1. a-SiO2 with a Si-CH3 coverage of 4.1 nm⁻², reaction aniline → NHPh* + H* (by N-H scission, opening one of the surface's Si-O bonds), at a gas pressure of 10 Pa, in a 1.45 nm² simulation cell: transition-state theory on ωB97M-V//r2SCAN+rVV10 (remark: r2SCAN+rVV10 missed its lab check on sticking probabilities; may include the release of crowding strain; one patch of a glass that a learned potential made; the product can fall back, so it assumes a further step that takes 1 s; the saddle covers only part of the step; the slab may have a lower form) log10 of the net rate per site in s⁻¹, ignoring competing reactions (150 °C) -8.5, log10 of the net rate per site in s⁻¹, ignoring competing reactions (250 °C) -9.5, log10 of the net rate per site in s⁻¹, ignoring competing reactions (350 °C) -10.1, log10 of the net rate per site in s⁻¹, ignoring competing reactions (450 °C) -10.6
2. OH/NH-covered β-Si3N4(0001), with 6.0 OH nm⁻² and 6.0 NH nm⁻², reaction C4H12NSi* + H2 → C4H13NSi + H* at a full inhibitor layer of bis(dimethylamino)dimethylsilane (bound by SiMe2(NMe2)2 + H* → SiC4H12N* + C2H7N; 2.0 per nm²), at a gas pressure of 10 Pa, in a 1.50 nm² simulation cell: transition-state theory on HSE06-D3(BJ)//r2SCAN+rVV10 (remark: r2SCAN+rVV10 missed its lab check on layers' densities and losses; the slab has a lower form) log10 of the net rate per site in s⁻¹, ignoring competing reactions (150 °C) -27.9, log10 of the net rate per site in s⁻¹, ignoring competing reactions (250 °C) -22.0, log10 of the net rate per site in s⁻¹, ignoring competing reactions (350 °C) -18.0, log10 of the net rate per site in s⁻¹, ignoring competing reactions (450 °C) -15.1
3. bare Ru(0001), reaction Hf(NMe2)4 → Hf(NMe2)3* + NMe2* (Hf(NMe2)4 = tetrakis(dimethylamido)hafnium) at a full inhibitor layer of HCOOH (bound by HCOOH → CHO2* + ½ H2; 7.6 per nm²), less one molecule per cell,, 1.57 nm² cell, gas at 10 Pa: transition-state theory on rev-vdW-DF2//r2SCAN+rVV10 (remark: not checked against measurements; the inhibitors move aside, over an unknown barrier; the product can fall back, so it assumes a further step that takes 1 s; with estimated vibrations) log10 of the net rate per site in s⁻¹, ignoring competing reactions (150 °C) -12.5, log10 of the net rate per site in s⁻¹, ignoring competing reactions (250 °C) -13.4, log10 of the net rate per site in s⁻¹, ignoring competing reactions (350 °C) -14.4
4. a-HfO2 slab with 6.7 surface OH per nm², reaction O-H* + HfCl4 → O-HfCl3* + HCl at a full inhibitor layer of hexanethiol (bound by HexSH + OH* → C6H13S* + H2O; 4.2 per nm²), at a gas pressure of 10 Pa, in a 1.19 nm² simulation cell: transition-state theory on rev-vdW-DF2//r2SCAN+rVV10 (remark: not checked against measurements; from a constrained structure, not a true saddle; one patch of a glass that a learned potential made; the separated products may be too high; the true top may be higher; with estimated vibrations) log10 of the net rate per site in s⁻¹, ignoring competing reactions (150 °C) -8.8, log10 of the net rate per site in s⁻¹, ignoring competing reactions (250 °C) -7.4, log10 of the net rate per site in s⁻¹, ignoring competing reactions (350 °C) -6.4
5. a-Al2O3 slab with 7.2 surface OH per nm², reaction O-H* + MoCl5 → O-MoCl4* + HCl at a full inhibitor layer of trichloro(propyl)silane (bound by Si(nPr)Cl3 + H* → SiC3H7Cl2* + HCl; 2.7 per nm²), at a gas pressure of 10 Pa, in a 1.11 nm² simulation cell: transition-state theory on rev-vdW-DF2//r2SCAN+rVV10 (remark: not checked against measurements; one patch of a glass that a learned potential made; the slab has a lower form; with estimated vibrations) log10 of the net rate per site in s⁻¹, ignoring competing reactions (250 °C) -7.5, log10 of the net rate per site in s⁻¹, ignoring competing reactions (400 °C) -6.1, log10 of the net rate per site in s⁻¹, ignoring competing reactions (550 °C) -5.1